formula & system & functional & remark & result \\
\hline
bare AlN (11-20) surface & reaction GaH(g) → GaH* (adsorption of a growth species), 1.07 nm² supercell & HSE06-D3(BJ)//r²SCAN+rVV10 & not checked against measurements & adsorption energy (negative if bound) -2.76 eV \\
AlMe3 adsorbed on bare tetragonal SrTiO3(001), SrO-ended & coverage 0.83 per nm², intact & RPBE-D3//r²SCAN+rVV10 & not checked against measurements; the real surface's reconstruction is left out & adsorption energy with respect to half a free trimethylaluminium dimer -2.51 eV \\
2×2-reconstructed GaN(0001) surface with N adatoms and H coverage & reaction AlCH3(g) → AlCH3* (adsorption of a growth species), 1.05 nm² surface cell & RPBE//r²SCAN+rVV10 & not checked against measurements; a bond of the slab itself opens; includes a rearrangement of the surface & Ead (< 0 for a bound adsorbate) -2.52 eV \\
atomic S on the Mo(110) surface & 1.8 S atoms/nm², most stable site & rev-vdW-DF2 & this method missed its lab check on pure metals & sulfur chemisorption energy (gas reference: H2S minus H2, exothermic negative) -3.10 eV \\
AlMe2Cl adsorbed on chlorinated monoclinic HfO2(-111), with 2.3 terminal Cl and 6.9 bridging Cl per nm² & molecularly adsorbed at 0.76 per nm² & r²SCAN+rVV10 & not checked against measurements & adsorption energy referenced to half a gas-phase [AlMe2Cl]2 molecule -0.07 eV \\
single HCl molecule on a free-standing nanoporous h-BN monolayer (one N and its three nearest neighbours removed, 6 pore-edge atoms substituted by O) & - & HSE06-D3(BJ) on r²SCAN+rVV10 geometries & r2SCAN+rVV10 missed its lab check on the few such cases measured & physisorption energy (negative if bound) -0.360 eV \\
AlCl3/Ru(10-10), clean surface & molecularly adsorbed at 1.09 per nm² & rev-vdW-DF2 & the same calculation in r2SCAN+rVV10 missed its lab check & adsorption energy relative to ½ Al2Cl6 -2.61 eV \\
TMA on Si(111) whose top Si atoms each carry one Cl & molecularly adsorbed at 0.87 per nm² & r²SCAN+rVV10 & not checked against measurements; at best metastable, as a reacted form is lower in r2SCAN+rVV10 & adsorption energy with respect to half a free trimethylaluminium dimer 0.18 eV \\